Calculated properties

Compound, Symmetry, System, Theory, Remark, Result
Ni2Si, Pnma, V on Si's site, PBEsol on r2SCAN geometries, not checked against measurements, solution energy (against bulk V and bulk Si) 1.69 eV
Mo2C, "Pbcn, No. 60", "Ge_Mo defect, chemical potentials bounded by the elemental phases or spontaneous vacancy formation, competing compounds not considered", RPBE on r2SCAN geometries, not checked against measurements, "solution energy (Mo-rich, Ge from bulk Ge) 2.83 eV; solution energy (C-rich, Ge from bulk Ge) 2.55 eV"
HfC, "Fm-3m, No. 225", Ga_Hf defect, DFT (r2SCAN), not checked against measurements, solution energy (against bulk Ga and bulk Hf) 6.04 eV
MoSi2, "I4/mmm, No. 139", Mg_i defect, RPBE on r2SCAN geometries, not checked against measurements; may not be converged with the cell's size; it pushes an atom of Si off its site, solution energy (against bulk Mg) 5.69 eV
Al, "Fm-3m, No. 225", "S_i defect, energetically preferred site, S with 4 neighboring Al, referenced to S2 gas", r2SCAN+rVV10 on rescaled r2SCAN geometries, not checked against measurements, solution energy (without zero-point energy) 1.34 eV; solution energy (with zero-point energy from r2SCAN) 1.38 eV
Ru2Al3, "I4/mmm, No. 139", "Pt_Ru defect, chemical potentials bounded by the elemental phases or spontaneous vacancy formation, competing compounds not considered", optB86b-vdW on r2SCAN geometries, not checked against measurements, "solution energy (Ru-rich, Pt from bulk Pt) -0.88 eV; solution energy (Al-rich, Pt from bulk Pt) -2.55 eV"
excess Co atom in non-crystalline TiSi2O6, -, "total cell charge 0, mean over cells of the lowest-energy site", PBEsol on r2SCAN geometries, not checked against measurements; a learned potential made the glass; charge or spin leaves the guest in some cells; this method may prefer other sites, solution energy (against bulk Co) 2.38 eV; solution energy (against a free Co atom) -3.44 eV
TaB2, "P6/mmm, No. 191", Ge_B defect, DFT (r2SCAN), not checked against measurements; the ideal crystal is unstable in this method, solution energy (against bulk Ge and bulk B) 5.30 eV
Hf, "P63/mmc, No. 194", Ag_i defect, DFT (r2SCAN), not checked against measurements, solution energy (against bulk Ag) 3.56 eV
an extra Ga atom in amorphous MoN, -, "relaxed from the largest voids, mean over sites", DFT (r2SCAN), not checked against measurements; a learned potential made the glass, solution energy (against bulk Ga) 0.45 eV
TiSi, "Pnma, No. 62", "Rh_Si defect, chemical potentials bounded by the elemental phases or spontaneous vacancy formation, competing compounds not considered", optB86b-vdW on r2SCAN geometries, not checked against measurements, "solution energy (Ti-rich, Rh from bulk Rh) -0.56 eV; solution energy (Si-rich, Rh from bulk Rh) 0.99 eV"
HfB2, "P6/mmm, No. 191", "Sc_Hf defect, chemical potentials bounded by the elemental phases or spontaneous vacancy formation, competing compounds not considered", optB86b-vdW on r2SCAN geometries, not checked against measurements; may not be converged with the cell's size, "solution energy (Hf-rich, Sc from bulk Sc) -0.13 eV; solution energy (B-rich, Sc from bulk Sc) -3.25 eV"
Ti5Si3, P63/mcm, Fe on Si's site, RPBE on r2SCAN geometries, not checked against measurements, solution energy (against bulk Fe and bulk Si) 2.19 eV
Ti2AlC, "P63/mmc, No. 194", Ir_C defect, DFT (r2SCAN), not checked against measurements, solution energy (against bulk Ir and diamond) 5.15 eV
ZrB2, "P6/mmm, No. 191", "Ir_B defect, chemical potentials bounded by the elemental phases or spontaneous vacancy formation, competing compounds not considered", PBEsol on r2SCAN geometries, not checked against measurements; may not be converged with the cell's size, "solution energy (Zr-rich, Ir from bulk Ir) 3.10 eV; solution energy (B-rich, Ir from bulk Ir) 4.72 eV"
Ta2N, "P-31m, No. 162", "sulfur trapped by the nitrogen vacancy, most stable of the inequivalent N sites, S next to 6 Ta, N vacancy formation counted, S source H2S → H2, removed N referenced to pure N", r2SCAN+rVV10 on rescaled r2SCAN geometries, not checked against measurements, solution energy (without zero-point energy) 3.63 eV; solution energy (with zero-point energy from r2SCAN) 3.58 eV
NbC, Fm-3m, Sb on C's site, PBEsol on r2SCAN geometries, not checked against measurements; the ideal crystal is unstable in this method, solution energy (against bulk Sb and diamond) 6.89 eV
Ni, "Fm-3m, No. 225", "B bound to a monovacancy, ferromagnetic, B coordinated by 8 Ni, vacancy formation energy included, B referenced to α-rhombohedral B", RPBE, not checked against measurements, solution energy (without zero-point energy) 0.78 eV
Rh, "Fm-3m, No. 225", Sb_Rh defect, DFT (r2SCAN), not checked against measurements, solution energy (against bulk Sb) -0.57 eV
Ta, Im-3m, interstitial Ir, DFT (r2SCAN), not checked against measurements, solution energy (against bulk Ir) 2.43 eV
TiAlN2, "I41/amd, No. 141", "helium trapped by the titanium vacancy, He next to 6 N, one Al atom moved from its own site to a site of Ti, including the vacancy's formation, He taken from He gas, removed Ti referred to the pure element", DFT (r2SCAN), not checked against measurements, solution energy (without zero-point energy) 3.40 eV; solution energy (with zero-point energy) 3.51 eV
ZrSi2, Cmcm, "Cd on Zr's site, rich limits set by the pure elements or spontaneous vacancies, ignoring other compounds", RPBE on r2SCAN geometries, not checked against measurements, "solution energy (Zr-rich, Cd from bulk Cd) 4.31 eV; solution energy (Si-rich, Cd from bulk Cd) 2.65 eV"
Nb2N, "P-31m, No. 162", In_Nb defect, optB86b-vdW on r2SCAN geometries, not checked against measurements, solution energy (against bulk In and bulk Nb) 3.01 eV
Ta2AlC, "P63/mmc, No. 194", Mg_i defect, DFT (r2SCAN), not checked against measurements; it pushes an atom of Al off its site, solution energy (against bulk Mg) 2.99 eV
excess Pd atom in non-crystalline WSi2, -, "starting positions at the largest voids, after relaxation, mean over sites", RPBE on r2SCAN geometries, not checked against measurements; a learned potential made the glass, solution energy (against bulk Pd) -0.99 eV
Pd2Si, P-62m, "Ge on Pd's site, the lowest of the inequivalent sites", optB86b-vdW on r2SCAN geometries, not checked against measurements, solution energy (against bulk Ge and bulk Pd) 1.73 eV
extra Co atom in borophosphosilicate glass with 3 B and 2 P per 14 Si, -, "total charge -1, EF halfway between the band edges, sample mean over cells with the metal at each cell's lowest-energy site", HSE06 on r2SCAN geometries, not checked against measurements; the glass is a bond-switching model, solution energy (against a free Co atom) -0.53 eV
"SiBCN (amorphous, 8 at% H, model formula Si28B24N54C8H10)", -, "one NO molecule, lowest-energy site in one cell, centered 2.65 Å from the nearest atom of the pristine glass, shortest contact O–H 2.35 Å", rev-vdW-DF2 on r2SCAN+rVV10 geometries, "not checked against measurements; the glass is a bond-switching model; the search can miss sites where the gas takes an electron or reacts; for the intact gas, which may also react with the glass", "solution energy (from the free gas, negative if bound) -0.43 eV"
NbN, "P-6m2, No. 187", "Rh_Nb defect, chemical potentials bounded by the elemental phases or spontaneous vacancy formation, competing compounds not considered", optB86b-vdW on r2SCAN geometries, not checked against measurements, "solution energy (Nb-rich, Rh from bulk Rh) 3.72 eV; solution energy (N-rich, Rh from bulk Rh) 1.05 eV"
VN, "P-6m2, No. 187", "Ag_V defect, chemical potentials bounded by the elemental phases or spontaneous vacancy formation, competing compounds not considered", optB86b-vdW on r2SCAN geometries, not checked against measurements, "solution energy (V-rich, Ag from bulk Ag) 6.79 eV; solution energy (N-rich, Ag from bulk Ag) 4.06 eV"
excess Cd atom in non-crystalline Si3N4, -, "total cell charge 0, mean over cells of the lowest-energy site", PBEsol on r2SCAN geometries, not checked against measurements; a learned potential made the glass; the guest binds to a flaw of the glass in some cells, solution energy (against bulk Cd) 1.18 eV; solution energy (against a free Cd atom) -0.02 eV
interstitial Co atom in low-density a-SiO2, -, "total charge +2, EF halfway between the band edges, sample mean over cells with the metal at each cell's lowest-energy site", PBEsol on r2SCAN geometries, not checked against measurements; the glass is a bond-switching model, solution energy (against bulk Co) 5.29 eV; solution energy (against a free Co atom) -0.53 eV